ScNbCo₂Bi₂ (Pmn2₁), (010) surface plane, ScBi termination above Co by r²SCAN => surface energy 1.35 J/m2
Na₂Cu₂ZrS₄ (C2/m), (010) surface plane, Na₂Cu₂ZrS₄ termination above Na₂Cu₂ZrS₄ by r²SCAN => surface energy 0.68 J/m2
MnFeGe (P3̄m1), (101̄1) surface plane, a half-occupied layer of Mn termination above Fe by r²SCAN => surface energy 1.44 J/m2
Cu3PSe4 (I-42m), (101) surface, ending in half a plane of Cu over Se and Cu by r²SCAN => surface energy 0.36 J/m2
TiVO₃ (R3̄), (011̄2) surface plane, O termination above O and TiV by r2SCAN+U => surface energy 1.38 J/m2
Zr₃Rh₇Si₄ (C2/m), (112) surface plane, RhSi₂ termination above Rh by r²SCAN => surface energy 1.88 J/m2
ScGe2 (Cmcm), (010) surface, ending in half a plane of Ge over Sc by r²SCAN => surface energy 1.10 J/m2
Ag₃BiS₃ (R3c), (112̄0) surface plane, Ag termination above AgS₂ by r²SCAN => surface energy 0.36 J/m2
CaNi₅Si₂ (Immm), (100) surface plane, CaNi₅Si₂ termination above CaNi₅Si₂ by r²SCAN => surface energy 1.72 J/m2
Y₃InO₆ (R3̄), (101̄1) surface plane, a half-occupied layer of In termination above YO by r²SCAN => surface energy 2.05 J/m2
Ga₂SnO₄ (Ama2), (100) surface plane, a half-occupied layer of SnO termination above O by r²SCAN => surface energy 0.75 J/m2
WC-type ZrTe, (0001) surface plane, a half-occupied layer of Te termination above Zr by r²SCAN => surface energy 1.37 J/m2
LuPS4 (P21/c), (100) surface, ending in S over S and S by r2SCAN+rVV10 => surface energy 0.13 J/m2
Yb₂Sn (P6₃/mmc), (112̄0) surface plane, Yb₂Sn termination above Yb₂Sn by r²SCAN => surface energy 0.87 J/m2
Ta₃Si₂ (P4/mbm), (201) surface plane, Si termination above Ta by r²SCAN => surface energy 2.16 J/m2
Ti₄TaC₅ (I4/m), (110) surface plane, TiC termination above TiC and TaC by r²SCAN => surface energy 2.65 J/m2